Simulation summary

Ca3MoO6 (R-3) was studied in HSE06, where its theoretical minimum direct energy gap equals 4.02 eV and its theoretical band gap in the presence of spin-orbit coupling equals 4.01 eV.

Within HSE06, CuMg2AlSe4 (I-42m) is found to have an E_f of -1.10 eV/atom.

Mn2Ge3O8 (P4_332) was studied in r2SCAN+U, where its density ρ equals 5.13 g cm⁻³ and its formation energy with respect to competing phases equals 18 meV/atom.

Within r2SCAN, Ca2Rh3Si5 (C2/c) is found to have a V/N of 16.4 Å^3/atom.

Within r2SCAN, ThAu2Al2 (P4/nmm) is found to have a V/N of 20.1 Å^3/atom.

Within r2SCAN, the (110) surface of Nb6Si5 (Ibam) is found to have a surface energy of 2.11 J/m².

Zr2Tc (Cmcm) was studied in r2SCAN, where its incompressibility equals 130 GPa.

Ga2SbP (R3m) was studied in HSE06, where its theoretical minimum direct energy gap equals 0.16 eV.

Within r2SCAN, Sr2Co4GaSi3 (P4mm) is found to have a net magnetization of 0.00 Bohr magnetons per atom.

spinel MgSc2Se4 (Fd-3m) was studied in the study of doping limits (r2SCAN, against HSE06's band edges), where its n-type doping limit below the CBM equals -0.34 eV and its p-type doping limit relative to the valence band maximum equals -0.02 eV.

Within r2SCAN, HfZrRe2 (Fm-3m) is found to have a V/N of 17.6 Å^3/atom.

As measured, CaO (Fm-3m) has a density of 3.35 g/cm³ (theoretical (fully dense)) and a cohesive energy of 5.5 eV per atom (cubic, atomization enthalpy at 298 K, thermochemical cycle). rock-salt burnt lime (Fm-3m) was studied in r2SCAN+rVV10, where its density ρ equals 3.42 g cm⁻³, its formation energy with respect to competing phases equals -979 meV/atom and its E_coh equals 5.81 eV/atom.

CaWO4 (calcium wolframate) (P2/c) was studied in HSE06 (on a learned potential's structures, which DFT didn't relax again where its forces were small, with any size correction from that potential's own relaxations, and in HSE06's lattice), where its HSE06 migration barrier of interstitial Cu along the lowest-energy path equals 0.33 eV.

Within the study of adsorption in HSE06+D4 (starting from r2SCAN's structures), the (0001) surface of Mo2Ga2C (P63/mmc) is found to have an E_ads(H) from HSE06+D4 of -0.66 eV, an E_ads(Cl) from HSE06+D4 of -1.76 eV and a difference in adsorption energies ΔE_ads(H) − ΔE_ads(Cl) from D4-corrected HSE06 of 1.10 eV.

C6H4SBr2 (P21/c) was studied in HSE06, where its theoretical E_gap equals 3.96 eV.

trirutile LiTaWO6 was studied in r2SCAN+rVV10, where its E_f equals -2.71 eV/atom.

Within HSE06, BeCdGe2P4 (I-4) is found to have a theoretical minimum direct energy gap of 2.01 eV.

SrSiF6 (strontium silicofluoride) (R-3m) was studied in r2SCAN+U, where its density ρ equals 4.10 g cm⁻³ and its formation energy with respect to competing phases equals -106 meV/atom.

Within r2SCAN, Y5In2O2 (Imma) is found to have an E_f of -1.68 eV/atom.

Within r2SCAN, KNaSiF6 (Pnma) is found to have a density ρ of 2.80 g cm⁻³, a formation energy with respect to competing phases of 6 meV/atom and an E_coh of 4.69 eV/atom.

Within r2SCAN+U, LiMn2O3 (P1) is found to have an incompressibility of 125 GPa.

Within r2SCAN, MgPt7(SO4)8 (P-1) is found to have a G of 11 GPa and a Young's modulus of 30 GPa.

Within HSE06, as a correction to r2SCAN+rVV10, the (110) surface of KAlTe2 (I4/mcm) (atoms: as cut) is found to have an E_vac − E_VBM (HSE06) of 2.97 eV and a depth of the HSE06 conduction band minimum below the vacuum level of 0.55 eV.

CaPb3 (Pm-3m) was studied in r2SCAN, where its mean E_vac for a set of vacancies equals 0.65 eV.